{"compound": "In4P3As", "space_group": "R3m", "system": "(11-20) surface, 10.5 Å film", "method": "GGA-PBEsol", "CBM depth below vacuum [eV]": 4.16}
{"compound": "tetragonal perovskite potassium manganese trifluoride", "space_group": "I4/mcm", "system": "Ga incorporated on the Mn sublattice, on 1 of 8 sublattice sites", "method": "HSEsol", "theoretical energy separation between the highest filled and lowest empty states [eV]": 1.452, "total magnetic moment per cell [μB]": 4, "largest single-site spin moment (m_max) [μB]": 4.418}
{"compound": "Ga2Al2NPAs2", "space_group": "C2", "method": "GFN1-xTB (tight binding)", "incompressibility [GPa]": 70}
{"compound": "V4W5", "space_group": "C2/m", "method": "r2SCAN+rVV10", "DOS within ~0.2 eV of E_F [states/eV per atom]": 0.689}
{"compound": "RbK2OsO4", "space_group": "I-4m2", "system": "(100) surface, 15.8 Å film", "method": "r²SCAN", "largest single-site spin moment (m_max) [μB]": 0.460}
{"compound": "SnZrHf", "space_group": "P4/nmm", "system": "(100) surface, film thickness 4.1 Å", "method": "r²SCAN", "DOS within ~0.2 eV of E_F [states/eV per atom]": 1.226}
{"compound": "Ru2P3N", "space_group": "Pm", "method": "r²SCAN", "atomic volume [Å3/atom]": 13.2}
{"compound": "Co3FeN", "space_group": "R-3m", "method": "GGA-PBEsol", "magnetic moment per atom [μB per atom]": 1.46}
{"compound": "delafossite copper gallium oxide", "space_group": "R-3m", "system": "S incorporated on the O sublattice, S doping level: 5.56%", "method": "HSE", "lattice parameter along the a axis [Å]": 3.014, "c-axis length [Å]": 17.37, "average bond length at the dopant site (4 nearest neighbors) [Å]": 2.209, "per-atom volume change ΔV/V_0 [%]": 3.634}
{"compound": "PdIrTa10", "space_group": "P-1", "method": "rVV10", "remark": "doubtful: it includes the strain energy of another functional's geometry", "ΔE_f [eV per atom]": -0.18}
{"compound": "CdLiCsO2", "space_group": "P-1", "method": "SevenNet-l3i5 (machine-learned potential)", "atomic volume [Å3/atom]": 18.4}
{"compound": "Al4SbP3", "space_group": "P-43m", "method": "SOGGA11", "atomic volume [Å3/atom]": 22.4}